Computed values

Compound	Symmetry	System	Functional	Remark	Electron effective mass m* [m_0]	experimental value
21R-SiC	-	uniaxial strain ∥ [0001]: +1.5%	GFN1-xTB (tight binding)	-	0.58	unstrained SiC (α, P63mc): electron mass = 0.6 m_e (averaged effective mass)
Pb6SeS5	#12	(010) in-plane biaxial strain of +0.75%	GLLB-SC	-	0.20	-
HfZrO4	#59	(001) in-plane biaxial strain of -2%	DFT (PBEsol)	-	0.96	-
Cd3ZnTe2Se2	#6	(001) in-plane biaxial strain of -1.5%	PBE+D4	-	0.06	-
InGaAlAs3	#44	-	DFT (PBE)	doubtful: the gap is so narrow that the bands may be inverted	0.02	-
ScNbO4	#4	lattice fixed to that of AlNbO4	PBEsol+U	-	1.68	-
TiO2	#137	-	DFT (PBE)	-	0.77	TiO2 (anatase, I41/amd): electron mass = 1 m_e (single crystal)
cubic BAs	-	-	DFT (r2SCAN)	-	0.29	-